First-principles data

* hexagonal NaMoO2 (#186): r²SCAN+U modulus of rigidity 45 GPa, elastic modulus (E) 117 GPa
* hexagonal niobium carbide (#194): r2SCAN modulus of rigidity 193 GPa, elastic modulus (E) 478 GPa [measured: NbC (Fm-3m): shear modulus = 182 GPa, Young's modulus = 580 GPa]
* tetragonal Zn3MnO4 (#121): r²SCAN+U modulus of rigidity 36 GPa, elastic modulus (E) 98 GPa
* rhombohedral GaSiTe (#166): r²SCAN+rVV10 modulus of rigidity 25 GPa, elastic modulus (E) 60 GPa
* Be5Te4S (P21): r²SCAN+rVV10 modulus of rigidity 47 GPa, elastic modulus (E) 114 GPa
* Ga3N2O2F11 (P-1): r²SCAN+rVV10 modulus of rigidity 28 GPa, elastic modulus (E) 70 GPa
* orthorhombic Cs2Sb3 (#69): r²SCAN+rVV10 modulus of rigidity 4 GPa, elastic modulus (E) 12 GPa
* monoclinic B3O2F5 (#9): r2SCAN modulus of rigidity 19 GPa, elastic modulus (E) 45 GPa
* monoclinic BaZnMoF7 (#14): r²SCAN+U modulus of rigidity 24 GPa, elastic modulus (E) 63 GPa
* orthorhombic AlIr5V6O24 (#35): r²SCAN+U modulus of rigidity 113 GPa, elastic modulus (E) 296 GPa
* tetragonal YSc4N4 (#87): PBEsol modulus of rigidity 118 GPa, elastic modulus (E) 285 GPa
* monoclinic MgTi2N3 (#12): PBEsol modulus of rigidity 189 GPa, elastic modulus (E) 451 GPa